DFT results

amorphous In-Ga-Zn-O (In:Ga:Zn = 1:4:1), Ga atom (neighbours O at 1.91, 1.92, 1.94, 1.99, 2.11 and 2.26 Å; nearest metal Ga at 3.08 Å; 4.85 Å from the defect) at an O vacancy (charge +1; the missing O was bonded to 1 In, 2 Ga and 1 Zn; nearest metals Ga at 1.7 Å, Zn at 2.0 Å, Ga at 2.3 Å, In at 2.4 Å and Ga at 3.5 Å) | HSE06 on r2SCAN geometries (remark: a learned potential made the glass; this form is never the stable one in HSE06) | l = 0 component of the spin population in the atom's PAW augmentation sphere: 0.002 electrons | on-site p spin magnetisation within the PAW radius: 0.001 electrons | d-orbital spin population in the atom's PAW sphere: 0.001 electrons